When L21 MnCo₂Al is calculated with HSE06, the density of states within about 0.2 eV of the Fermi level is 0.727 states/eV per atom, the spin polarisation near the Fermi level is -57.20 % and the largest spin moment on one atom is 3.459 μB. We ran vdW-DF2 on a (010)-oriented surface of tungsten arsenide (WAs₂) (space group Cmc2₁) (slab thickness = 11.7 Å) and found that its density of states within about 0.2 eV of the Fermi level is 0.438 states/eV per atom. When a (001)-oriented surface of lanthanum iridium oxide (LaIrO₄) (space group P2₁/c) (slab thickness = 7.4 Å) is calculated with BLYP, the density of states within about 0.2 eV of the Fermi level is 0.595 states/eV per atom. When LaAu2ZnAl2 (space group P-3m1) is calculated with WC, the density of states within about 0.2 eV of the Fermi level is 0.519 states/eV per atom. When a (110)-oriented surface of Mg-Hf-Ni compound Mg₃HfNi₄ (space group P4/mmm) (slab thickness = 8.7 Å) is calculated with PBEsol, the density of states within about 0.2 eV of the Fermi level is 0.577 states/eV per atom. We ran PBEsol on a (010)-oriented surface of ruthenium copper oxide (RuCuO₄) (space group P2₁/c) (slab thickness = 8.7 Å) and found that its density of states within about 0.2 eV of the Fermi level is 0.563 states/eV per atom. When a (110)-oriented surface of Hf-Zr-Zn compound HfZr₄Zn (space group P4/mmm) (slab thickness = 4.4 Å) is calculated with r2SCAN+SOC, the density of states within about 0.2 eV of the Fermi level is 1.270 states/eV per atom. We ran HSE06 on a (110)-oriented surface of Ti-Fe-Rh compound Ti₄FeRh (space group P4/mmm) (slab thickness = 8.5 Å) and found that its density of states within about 0.2 eV of the Fermi level is 0.649 states/eV per atom. When a (100)-oriented surface of Nb-Pd compound Nb₂Pd (space group I4/mcm) (slab thickness = 9.5 Å) is calculated with LDA, the density of states within about 0.2 eV of the Fermi level is 1.196 states/eV per atom. When a (11-20)-oriented surface of tantalum tungsten carbide (Ta₃WC₃) (space group R3m) (slab thickness = 7.7 Å) is calculated with PBEsol, the density of states within about 0.2 eV of the Fermi level is 0.573 states/eV per atom. We ran LDA on manganese cobalt aluminum boride (Mn₂CoAl₂B₂) (space group Cmmm) and found that its density of states within about 0.2 eV of the Fermi level is 0.503 states/eV per atom, its spin polarisation near the Fermi level is 25.89 % and its largest spin moment on one atom is 0.373 μB. We ran SOGGA on a (100)-oriented surface of Rh-Pd compound Rh₂Pd (space group I4/mmm) (slab thickness = 6.7 Å) and found that its density of states within about 0.2 eV of the Fermi level is 2.125 states/eV per atom. We ran r2SCAN+rVV10 on a 2D sheet of hafnium tantalum selenide (Hf₂TaSe₆) (space group R-3) (thickness of 4 layers) and found that its density of states within about 0.2 eV of the Fermi level is 0.405 states/eV per atom. When the (110) surface of MgLaSi2 (space group I41/amd) (4.5 Å film) is calculated with r2SCAN+SOC, the density of states within about 0.2 eV of the Fermi level is 0.441 states/eV per atom. We ran r²SCAN on RhCo8 (space group I4/mmm) and found that its density of states within about 0.2 eV of the Fermi level is 0.725 states/eV per atom, its spin polarisation near the Fermi level is -63.52 %, its shear modulus (Hill average) is 103.3 GPa, its Young's modulus (Hill average) is 266.4 GPa, its elastic constant C11 is 379.3 GPa and its elastic constant C12 is 77.49 GPa. We ran GAM on a (110)-oriented surface of Mn-Rh-Co-Zn compound MnRhCoZn (space group F-43m) (slab thickness = 8.2 Å) and found that its density of states within about 0.2 eV of the Fermi level is 1.138 states/eV per atom, its spin polarisation near the Fermi level is -58.50 % and its largest spin moment on one atom is 3.910 μB. We ran mBEEF on a (110)-oriented surface of L10 PdCd (slab thickness = 8.5 Å) and found that its density of states within about 0.2 eV of the Fermi level is 0.444 states/eV per atom. When a (10-11)-oriented surface of Ta-Mo compound Ta₄Mo (space group R-3m) (slab thickness = 11.5 Å) is calculated with LDA, the density of states within about 0.2 eV of the Fermi level is 1.034 states/eV per atom. We ran BLYP on a thin (110)-oriented layer of Ir-Co-Ni-Al compound Ir₂Co₂NiAl₅ (~8 Å thick ({101} of the parent tetragonal lattice)) and found that its density of states within about 0.2 eV of the Fermi level is 0.599 states/eV per atom. When a (110)-oriented surface of La-Ir-Al compound LaIr₂Al₃ (space group Cmcm) (slab thickness = 12.3 Å) is calculated with r²SCAN, the density of states within about 0.2 eV of the Fermi level is 0.512 states/eV per atom. We ran r2SCAN+rVV10 on the Ti-Co-Zn compound Ti₂CoZn (space group P4/mmm) and found that its density of states within about 0.2 eV of the Fermi level is 0.860 states/eV per atom and its mean Fermi velocity is 2.691 10⁵ m/s. When a (11-20)-oriented surface of Sr-Pt-Au compound Sr₆Pt₂Au (space group P-31m) (slab thickness = 14.8 Å) is calculated with r2SCAN+SOC (remark: doubtful), the density of states within about 0.2 eV of the Fermi level is 0.502 states/eV per atom. We ran r²SCAN on a 2D sheet of TaSn₃S₄Se₄ (space group Pm) (thickness of 3 layers) (remark: doubtful) and found that its density of states within about 0.2 eV of the Fermi level is 0.220 states/eV per atom. When a (11-20)-oriented surface of Au-Cu-Sn compound Au₅CuSn₆ (space group P-31m) (slab thickness = 11.2 Å) is calculated with r²SCAN, the density of states within about 0.2 eV of the Fermi level is 0.404 states/eV per atom. When a (001)-oriented surface of vanadium copper telluride (V₄CuTe₈) (space group F-43m) (slab thickness = 16.1 Å) is calculated with PBEsol, the density of states within about 0.2 eV of the Fermi level is 0.584 states/eV per atom, the spin polarisation near the Fermi level is 28.15 % and the largest spin moment on one atom is 1.576 μB. When ordered YTe₀.₅Se₀.₅ (space group P6₃/mmc) is calculated with LDA, the density of states within about 0.2 eV of the Fermi level is 0.318 states/eV per atom. We ran BEEF-vdW on a (111)-oriented surface of La-Ni-Ga compound La₂NiGa₆ (space group Fm-3m) (slab thickness = 20.4 Å) and found that its density of states within about 0.2 eV of the Fermi level is 0.449 states/eV per atom. We ran PBEsol on ruthenium platinum phosphide (RuPtP) (space group F-43m) and found that its density of states within about 0.2 eV of the Fermi level is 0.336 states/eV per atom, its mean Fermi velocity is 8.604 10⁵ m/s, its shear modulus (Hill average) is 97.68 GPa, its Young's modulus (Hill average) is 260.7 GPa, its elastic constant C11 is 530.8 GPa and its elastic constant C12 is 127.9 GPa. When the Ca-Ag-Zn compound CaAg₄Zn₂ (space group I4/mmm) is calculated with mTASK, the density of states within about 0.2 eV of the Fermi level is 0.283 states/eV per atom. We ran r2SCAN+SOC on a (100)-oriented surface of Ca-Cu-Cd compound CaCu₉Cd₂ (space group P4/mbm) (slab thickness = 8.3 Å) and found that its density of states within about 0.2 eV of the Fermi level is 0.335 states/eV per atom. When a (010)-oriented surface of Nb-W compound NbW (space group Cmmm) (slab thickness = 9.1 Å) is calculated with HSE06, the density of states within about 0.2 eV of the Fermi level is 0.605 states/eV per atom. When a (010)-oriented surface of Au-Ag compound Au₄Ag₃ (space group Immm) (slab thickness = 10.2 Å) is calculated with PBEsol, the density of states within about 0.2 eV of the Fermi level is 0.280 states/eV per atom.